Calculated properties

When cleavage fracture on a (001) plane decorated with Al_Si substitutional defects in tetragonal molybdenum disilicide (I4/mmm) (C11b-type structure, Al coverage 2.44 nm⁻² (1 per 4 in-plane primitive cells), neutral supercell, cut across a 1.33 Å interplanar gap, both faces Si-terminated) is calculated with r²SCAN (remark: not checked against measurements), the change in relaxed work of separation per Al atom (bulk-to-surface segregation energy, negative if embrittling) is -0.16 eV, the relative change in relaxed cleavage energy compared with the pristine crystal is -1.3 % and the energy per unit cross-sectional area to cleave into two relaxed surfaces is 4.86 J/m^2.